Task: estimate the r²SCAN + T-matrix and Boltzmann transport result for a cobalt substitutional on gallium (Co<sub>Ga</sub>) in GaInZnO<sub>4</sub> in R3m (chemically ordered model, uncharged defects at 1E20/cm³, 2 unpaired e⁻ per defect) (remark: this method missed its lab check; leaves out scattering by the defect's spin or reorientation; the real, disordered material conducts heat much less well).
Answer: mean rate of pure mass-difference scattering of phonons by defects at 0.5 THz 0.00013 ns⁻¹, mean rate of pure mass-difference scattering of phonons by defects at 1 THz 0.0021 ns⁻¹, mean rate of pure mass-difference scattering of phonons by defects at 1.5 THz 0.011 ns⁻¹, mean rate of pure mass-difference scattering of phonons by defects at 2 THz 0.033 ns⁻¹, mean rate of pure mass-difference scattering of phonons by defects at 3 THz 0.065 ns⁻¹ and mean rate of pure mass-difference scattering of phonons by defects at 4 THz 0.36 ns⁻¹

Task: estimate the DFT (r2SCAN) result for a 2Si+1Ga-backed N dangling-bond trap near Si<sub>3</sub>N<sub>4</sub> on polar-face GaN (1.3 Å into the amorphous Si3N4 from interface 1, the Ga face, (0001), of GaN against Si3N4, total charge 0, reaction: N-H + H′2 → N-H′ + HH′) (remark: one path at one site in one model; an end point may not be fully relaxed; more than one step, with one saddle converged; not checked against measurements).
Answer: ΔE<sub>TS</sub> relative to a lone neutral passivated DB and H<sub>2</sub> gas 2.36 eV

Q: What does LAK + Landauer transport give for W at the Σ9 (221)[1-10] symmetric tilt grain boundary in fcc Cu (substituting for Cu, 1.3 solute atoms per nm²) (remark: the same calculation in r2SCAN missed its lab check on pure metals' clean boundaries; may not be converged)?
A: The change in specific resistance relative to the clean grain boundary is 0.368 fΩ m², the AR is 0.622 fΩ m², the average probability of electron reflection is 41.4 % and the specific Landauer conductance (per unit area) is 0.6660 ×10¹⁵ S/m².

Q: What does transition-state theory on HSE06-D3(BJ)//r²SCAN+rVV10 give for the reaction Ru(PhEt)(Et-chd·H)* + H2 → RuH(PhEt)* + Et-chd·H2 on methylated amorphous SiO2 (a model of SiOCH), with 2.8 Si-CH3 and 1.4 OH per nm², carrying the product of O-H* + Ru(PhEt)(Et-chd) → O-Ru(PhEt)(Et-chd·H)* (surface cell area 1.45 nm², p = 10 Pa) (remark: not checked against measurements; a higher saddle may lie on the way; a lower path may exist; an unconfirmed saddle; its electronic state is in doubt; one patch of a glass that a learned potential made; the slab may have a lower form; with estimated vibrations)?
A: The log10 of the net turnover frequency in s⁻¹ at 150 °C, neglecting competing reactions is -12.8, the log10 of the net turnover frequency in s⁻¹ at 250 °C, neglecting competing reactions is -9.8, the log10 of the net turnover frequency in s⁻¹ at 350 °C, neglecting competing reactions is -7.7 and the log10 of the net turnover frequency in s⁻¹ at 450 °C, neglecting competing reactions is -6.2.

Q: What does transition-state theory on HSE06-D3(BJ)//r²SCAN+rVV10 give for the reaction O-H* + Ru(tmm)(CO)3 → O-Ru(CO)3(tmm·H)* (Ru(tmm)(CO)3 = tricarbonyl(trimethylenemethane)ruthenium) at a full inhibitor layer of butylphosphonic acid (bound by BuPO3H2 + OH* → PC4H10O3* + H2O; 3.4 per nm²), less one molecule per cell, on amorphous TiO<sub>2</sub> surface with an OH density of 4.1 nm⁻² (surface cell area 1.46 nm², p = 10 Pa) (remark: not checked against measurements; a higher saddle may lie on the way; a lower path may exist; from a constrained structure, not a true saddle; one patch of a glass that a learned potential made; the product can fall back, so it assumes a further step that takes 1 s; the reference layer relaxed to a lower form; with estimated vibrations)?
A: The log10 of the net turnover frequency in s⁻¹ at 150 °C, neglecting competing reactions is -31.4, the log10 of the net turnover frequency in s⁻¹ at 250 °C, neglecting competing reactions is -27.9 and the log10 of the net turnover frequency in s⁻¹ at 350 °C, neglecting competing reactions is -25.7.

Q: What does HSE06-D3(BJ)//r²SCAN+rVV10 give for the etch step (*Ge)GeF3 + HF(g) → *GeH + GeF4(g) (HF breaking the last Ge-Ge back bond; once the site has reacted with 2 F2) on (2×1)-reconstructed Ge(100) surface with each dimer atom capped by a single F (A<sub>cell</sub> = 1.28 nm²) (remark: r2SCAN+rVV10 missed its lab check on barriers; a higher saddle may lie on the way; may include the relief of strain in an etched pit; the by-product is still bonded)?
A: The transition-state energy relative to the adsorbed products is 1.24 eV.

Q: What does hybrid DFT (HSE06) give for the carbon-vacancy pair (C<sub>N</sub>–V<sub>N</sub>) in Si<sub>2</sub>N<sub>2</sub>O in Cmc2<sub>1</sub> (charge +3, spin 1/2, about C1 symmetry, nucleus: O with 2 Si at 1.61 to 1.64 Å, 2.76 Å from the atom with the most spin)?
A: The integrated p spin density inside the atomic PAW sphere is 0.016 electrons.

Task: estimate the DFT (r2SCAN) result for HfO<sub>2</sub> (polar orthorhombic, No. 29) doped with Ta on 12.5% of cation sites and N on 6.25% of anion sites (σ = 0, Hf<sub>28</sub>Ta<sub>4</sub>O<sub>60</sub>N<sub>4</sub> SQS (one configuration), homogeneous P reversal through P4_2/nmc) (remark: the same calculation in r2SCAN+rVV10 missed its lab check; the tetragonal structure is distorted; real films switch at far lower fields).
Answer: intrinsic switching field from the maximum slope of the energy path, forward 14.6 MV/cm and intrinsic coercive field from the maximum slope of the switching path, backward 16.1 MV/cm

Q: What does optB88-vdW//rev-vdW-DF2 give for the reaction SiH3I* → SiH2I* + H* on Si-terminated TaSi2(10-12) (remark: the same calculation in rev-vdW-DF2 missed its lab check; it probably has a faster way to split; the saddle is mainly another motion than the bond's breaking)?
A: The transition-state energy relative to the adsorbed reactant is 0.06 eV and the E<sub>a</sub>,app (from the gas-phase reactant) is -0.38 eV.

Task: estimate the optB88-vdW//rev-vdW-DF2 result for Mo(C<sub>2</sub>H<sub>5</sub>)Br<sub>3</sub>(ads) → Mo(C<sub>2</sub>H<sub>4</sub>)Br<sub>3</sub>(ads) + H(ads) on the Mo(110) surface (remark: this method puts whole depositions too far uphill).
Answer: reaction energy E<sub>rxn</sub>, non-interacting separate adsorbates -0.68 eV

Q: What does B3LYP-D4/C-PCM give for the first intermediate in the wet etching of silicon nitride by HF<sub>2</sub>⁻(aq), modeled as Si-N bond breaking in the SiF<sub>3</sub>-N(SiH<sub>3</sub>)<sub>2</sub> cluster (3 further explicit waters, etchant at 1 mol/L, associative path; at this point: adduct)?
A: The distance between the central Si and the leaving N is 1.732 Å.

Task: estimate the harmonic transition-state theory on optB88-vdW//rev-vdW-DF2 result for the reaction Al(C2H5)2F* → Al(C2H5)F* + C2H5* on Al-terminated γ-TiAl(110) (remark: the same calculation in rev-vdW-DF2 missed its lab check on barriers).
Answer: log10(k<sub>f</sub>/s⁻¹) at 200 °C 12.2, log10(k<sub>f</sub>/s⁻¹) at 300 °C 12.3, log10(k<sub>f</sub>/s⁻¹) at 400 °C 12.4, log10 of the reverse reaction rate per site in s⁻¹ at unit coverages and 300 °C 11.3 and log10 of the fraction of gas-phase collisions with the surface that lead to reaction at 300 °C 0.0

Q: What does DFT (r2SCAN) give for Ta substituting for Al and paired with an Al self-interstitial in TaAl<sub>3</sub> in I4/mmm (most stable configuration found, D0_22 phase)?
A: The ΔV<sub>rel</sub>, 108-site supercell is 27.2 Å^3.

Task: estimate the PBE0-D3(BJ)//ωB97X-D3(BJ) result for the gas-phase reaction CoCp(CO) + SiH3OH → CoH(OSiH3)Cp(CO) (second reactant: a molecular model of a lone silanol, in its smallest model; surface modeled: silica) (remark: not checked against measurements).
Answer: ΔH of reaction at 298 K 39.2 kJ/mol

Q: What does LAK on r²SCAN geometries give for a Zn atom (bonded to 4 O; 3.87 Å from the defect) at an O vacancy holding one H (charge +1; as H on metal; the missing O was bonded to 2 In and 1 Zn; nearest metals In at 2.1 Å, In at 2.1 Å, Zn at 2.2 Å, In at 3.2 Å and Zn at 3.2 Å) in amorphous 5:1:3 indium-gallium-zinc oxide (remark: such values missed their lab check; a learned potential made the glass)?
A: The ⁶⁷Zn NMR quadrupolar coupling parameter C_Q is -31.0 MHz.

Task: estimate the ωB97M-V/C-PCM//B3LYP-D4 result for the aqueous cleavage of the Si-O bond of Si(OH)3-OSi(OH)3 (a cluster model of SiO2) by NH3 (3 further explicit waters, etchant at 1 mol/L, associative path) (remark: this method missed its lab check).
Answer: ΔG‡(25 °C, largest rise from reactants or any earlier minimum) 100.1 kJ/mol and base-10 logarithm of the per-bond Eyring rate in s⁻¹ at 25 °C and an etchant concentration of 1 mol L⁻¹ -4.8

Q: What does HSE06 (partly with r²SCAN force constants) + T-matrix and Boltzmann transport give for a gold substitutional on tin (Au<sub>Sn</sub>) in rutile SnO<sub>2</sub> (charge state +1, free-carrier scattering neglected, defect concentration 1 × 10²⁰ cm⁻³, directionally averaged) (remark: the same calculation in r2SCAN missed its lab check on dopants that give free carriers; the defect's scattering is probably a little low)?
A: The lattice thermal conductivity suppression (1 − κ<sub>L</sub>/κ<sub>L</sub>,0) at 300 K is 15 % and the additional thermal resistivity at 300 K is 3.6 m K/kW.

Q: What does hybrid DFT (HSE06) give for the vacancy-hydrogen pair (V<sub>Zn</sub>–H<sub>i</sub>) in ZnO (charge +1, spin 1, about Cs symmetry, nucleus: Zn with 4 O at 1.94 to 2.02 Å, 2.02 Å from the atom with the most spin, mean of 2 alike)?
A: The ⁶⁷Zn electric quadrupole coupling e²qQ/h is 18.9 MHz, the asymmetry parameter of the electric-field-gradient (EFG) tensor is 0.20, the spin density integrated over the atom's Voronoi cell is 0.009 electrons, the local s-channel spin population (PAW-sphere projection) is -0.005 electrons, the integrated p spin density inside the atomic PAW sphere is -0.005 electrons and the d-projected spin magnetization within the atom's PAW sphere is 0.019 electrons.

Task: estimate the LAK on r²SCAN geometries result for an In atom (neighbours O at 2.06, 2.12, 2.15, 2.17 and 2.23 Å; nearest metal In at 3.16 Å; 3.5 Å from the defect) at interstitial H (charge +1; as a hydroxyl; nearest metals In at 2.6 Å, In at 2.6 Å, In at 2.7 Å, In at 3.2 Å and In at 3.5 Å) in amorphous 4:1:1 indium-gallium-zinc oxide (remark: such values missed their lab check, which had only other elements; a learned potential made the glass; the structure isn't a minimum in HSE06).
Answer: nuclear quadrupole interaction constant C_Q(¹¹⁵In) 310 MHz and EFG tensor asymmetry 0.39

Q: What does ωB97M(2)//PBE0-D3(BJ) give for the gas-phase reaction WCl5(AsH3) → WCl5 + AsH3 (remark: this method missed its lab check; spin-orbit coupling is treated only roughly)?
A: The bond dissociation enthalpy at 298 K is 55.7 kJ/mol.

Task: estimate the PBE0-D3(BJ)//ωB97X-D3(BJ) result for the dipolar dissociation (DD) channel e⁻ + InCl<sub>2</sub>(AsH<sub>3</sub>) → Cl⁻ + [InCl(AsH<sub>3</sub>)]⁺ + e⁻ (gas phase) (remark: not checked against measurements).
Answer: thermochemical threshold at 0 K 6.84 eV

Q: What does transition-state theory on ωB97M-V//PBE0-D3(BJ) with Lindemann falloff give for the gas-phase reaction Sc(Me-amd)3 → Sc(CH3NC(CH2)NCH3)(Me-amd) + HMe-amd (HMe-amd: N,N'-dimethylacetamidine, Me-amd: N,N'-dimethylacetamidinate) (remark: this method missed its lab check on main-group rates; the saddle lies below the separated products)?
A: The log10 of the upper limit to the rate constant in s⁻¹ at 300 °C in 100 Pa of N<sub>2</sub> is -7.0.

Q: What does DFT (r2SCAN) give for wurtzite AlN with Mg on 16.7% of the cation sites and Zr on 16.7% of the cation sites ((0001) film at +1% biaxial strain, one quasi-random Al32Mg8Zr8N48 cell) (remark: not checked against measurements)?
A: The clamped static relative permittivity perpendicular to the c axis is 9.60 and the c-axis static dielectric constant, strain-clamped is 13.42.

Task: estimate the harmonic transition-state theory on r²SCAN+rVV10//rev-vdW-DF2 result for the reaction Rh(cod)* + O* → Rh(cyclo[CCH2CH2CHCHCH2CH2CH])* + OH* on Rh(211) (cod: 1,5-cyclooctadiene) (remark: the same calculation in rev-vdW-DF2 missed its lab check on barriers; the slab's lower magnetic state isn't used).
Answer: base-10 logarithm of the per-site forward rate constant in s⁻¹ at 200 °C and unit coverages 0.4, base-10 logarithm of the per-site forward rate constant in s⁻¹ at 300 °C and unit coverages 2.5, base-10 logarithm of the per-site forward rate constant in s⁻¹ at 400 °C and unit coverages 4.0 and log10 of the reverse reaction rate per site in s⁻¹ at unit coverages and 300 °C -0.9

Q: What does ωB97M-V//ωB97X-D3(BJ) give for the gas-phase ion-pair formation e⁻ + Ta(SiMe3)Cl4 → TaCl4⁻ + SiMe3⁺ + e⁻ (remark: not checked against measurements; a ground state's spin is unsure)?
A: The thermochemical threshold at 0 K is 6.22 eV.

Q: What does r²SCAN with spin–orbit coupling give for Be<sub>5</sub>Zr in P6/mmm (r2SCAN-relaxed structure)?
A: The Sharvin conductance per unit area through the (0001) plane is 0.362 ×10¹⁵ S/m², the Sharvin conductance per unit area through the (10-10) plane is 0.385 ×10¹⁵ S/m², the Sharvin conductance per unit area through the (11-20) plane is 0.383 ×10¹⁵ S/m² and the Sharvin conductance per unit area through the (10-11) plane is 0.384 ×10¹⁵ S/m².

Q: What does PBEsol ΔSCF on r²SCAN+rVV10 geometries give for an Al atom (bonded to 2 Cl and C, and to 3 Ir of the surface) of intact adsorbed AlMeCl2 on uncovered (111) face of iridium (areal coverage of 0.98 per square nanometer) (remark: not checked against measurements)?
A: The core-level Al 2p3/2 binding-energy shift (relative to Al bonded to C and 2 Cl in gaseous AlMeCl2, after adding the adsorbate-free surface's work function) is -2.33 eV.

Q: What does ωB97M-V//ωB97X-D3(BJ) give for the reaction IrOF<sub>4</sub>⁺(g) → IrOF<sub>3</sub>(g) + F⁺(g) (remark: not checked against measurements)?
A: The reaction energy for dissociation at 0 K is 8.34 eV.

Q: What does r²SCAN+rVV10 give for the reconstructed clean β-Ga<sub>2</sub>O<sub>3</sub>(010) surface after adsorption of 10.2 HCl molecules per nm² (1.37 nm² slab cell) (remark: a rebuilt layer, which a real surface needn't reach; from a provisional projection)?
A: The avg. ICOHP (Ga–O back bonds, intact), before modification, surface Ga binding 1 added Cl is -4.77 eV and the post-modification mean ICOHP of surviving back bonds to O at surface Ga bonded to 1 added Cl is -4.47 eV.

Task: estimate the scalar-relativistic r²SCAN result for the Be + W system (two neutral atoms in free space) (putative electronic ground state).
Answer: highest occupied molecular orbital (HOMO) energy at r = 0.15 Å -5.26 eV, highest occupied molecular orbital (HOMO) energy at r = 0.2 Å -4.87 eV, highest occupied molecular orbital (HOMO) energy at r = 0.25 Å -5.95 eV, highest occupied molecular orbital (HOMO) energy at r = 0.3 Å -6.11 eV, highest occupied molecular orbital (HOMO) energy at r = 0.35 Å -6.27 eV and highest occupied molecular orbital (HOMO) energy at r = 0.4 Å -5.93 eV

Task: estimate the DFT (r2SCAN) result for S on the Si sublattice at the Σ5 (310)[001] symmetric tilt GB of CoSi<sub>2</sub> with the fluorite structure (substitutional at the most open Si site, one solute per 0.89 nm²) (remark: not checked against measurements).
Answer: segregation energy relative to a substitutional site in bulk CoSi<sub>2</sub> (negative = favorable segregation) -1.34 eV

Task: estimate the r²SCAN on HSE06 geometries result for Mn on Si's site in β-Si3N4 in P63/m (charge 0, spin 3/2, about Cs symmetry, nucleus: N with 2 Si at 1.72 Å and 1 Mn at 1.83 Å, 1.83 Å from the atom with the most spin) (remark: in a test radical the isotropic part was over 25% off the all-electron value).
Answer: ¹⁴N Fermi contact hyperfine constant -2.34 MHz and axial part b of the ¹⁴N hyperfine interaction (A∥ = a<sub>iso</sub> + 2b) 1.96 MHz